DFT results

[r2SCAN, from the Fermi surface] ZnPd₅S [P4/mmm]: mean plasma frequency = 2.86 eV
[r²SCAN] Co₄ThNd [Pmmm]: mean atomic volume = 19 A^3/atom
[r²SCAN] PtCdBi [F-43m]: computed energy gap = 0.0 eV
[r²SCAN] Y3HfN4 [C2/m], (101) surface: work function φ = 1.7 eV
[r²SCAN] MgSiO3 [Pbca]: magnetic moment = 0.0 μB per atom
[Boltzmann equation in r2SCAN+rVV10, with As's mass set to 27] AgCu2AsTe4 [I-42m], temperature: 300, mass of: As, mass: 27.0: r²SCAN BTE mode-averaged phonon linewidth normalized by frequency at room temperature with mass substitution on one element = 2.31 %, Γ_4ph/Γ_total of heat-carrying phonons at room temperature (r2SCAN, BTE, mass of one element changed) = 22.8 %, phonon mean free path at 50% cumulative lattice thermal conductivity at room temperature (BTE, r2SCAN, one element's mass changed) = 35.5 nm
[r²SCAN] RhCaAs₂ [Pnma]: ΔHf = -0.9 eV per atom
[r²SCAN] Dy₂SrO₄ [Pnma]: ΔHf = -3.7 eV per atom
[r²SCAN] Ag₃LiO₄ [Cmmm]: computed energy gap = 0.0 eV
[r²SCAN] CuGeAsS [R3m]: ΔHf = -0.3 eV per atom
[HSE] Sr2InNbO6 [P21/c]: HSE06 BTE lattice thermal conductivity κL in the best-conducting direction at room temperature = 3.82 W/m-K
[r²SCAN] Al₃Zr₁₀Sb₃(101̄2) surface [P6̄2m]: work function φ = 3.9 eV